Computed values

Cd₄OS₃ (Pmn2₁, No. 31) by r2SCAN+rVV10 → shear modulus 15 GPa, Young's modulus 43 GPa
MgCr2S4 (Fd-3m) by r²SCAN → shear modulus 36 GPa, Young's modulus 95 GPa
monoclinic sodium yttrium chloride (P2₁/c, No. 14) by r2SCAN+rVV10 → shear modulus 12 GPa, Young's modulus 31 GPa
Fe₄CaBaO₇ (Cc, No. 9) by r2SCAN+U → shear modulus 32 GPa, Young's modulus 87 GPa
Ba₂O₃H₂ (R-3m, No. 166) by r²SCAN → shear modulus 9 GPa, Young's modulus 24 GPa
cobalt disilicide (I4/mcm, No. 140) by r²SCAN → shear modulus 111 GPa, Young's modulus 279 GPa; vs measured: CoSi2 (Fm-3m): Young's modulus 160 GPa
TaTiSi (Fmmm, No. 69) by r²SCAN → shear modulus 127.8 GPa, Young's modulus 313 GPa
Na₂H₄Te₂O₇ (P-1, No. 2) by r²SCAN → shear modulus 15 GPa, Young's modulus 38 GPa